DFT results

| Crystal | System | Functional | Remark | Result |
|---|---|---|---|---|
| OH-terminated amorphous HfO₂ (6.7 OH nm⁻²) | reaction O-H* + HfCp2Me2 → O-Hf(C5H5)Me2* + CpH (HfCp2Me2 = bis(cyclopentadienyl)dimethylhafnium) at a full inhibitor layer of aniline (bound by aniline + OH* → C6H6N* + H2O; 4.2 per nm²), less one molecule per cell,, supercell area of 1.19 nm² | optB88-vdW//r2SCAN+rVV10 | not checked against measurements; a surface atom is drawn up, over an unknown barrier; an unconfirmed saddle; one patch of a glass that a learned potential made | transition-state level, with the zero of energy at the separated reactants 1.51 eV; transition-state energy relative to the adsorbed state 2.47 eV; ΔE‡ shift of the TS level by the inhibitor (inhibited − uninhibited, best site on each) 1.60 eV |
| amorphous Si2N2O | reaction Si-N + HF → Si-F + H-N of one molecule with one Si-N bond, at one 1.75 Å bond picked as typical, with the attacked Si bonded to 2 O and 2 N, and the leaving N to 3 Si at angles of 131° and 132° to the bond | r2SCAN on r2SCAN+rVV10 geometries | barely checked against measurements; a learned potential made the glass; probably about 0.2 eV too low, to judge by coupled cluster on molecules | saddle-point energy (isolated molecule + pristine glass taken as zero) 1.44 eV; reaction barrier measured from the molecule's most stable state beside the bond 1.61 eV |